First-principles data

[DFT-r2SCAN] W at the Σ13 (510)[001] symmetric tilt grain boundary in bcc Mo, one solute per 0.76 nm² of boundary area (remark: this method missed its lab check): segregation energy at the most stable site, relative to a substitutional site in bulk Mo (negative = favorable segregation) = 0.03 eV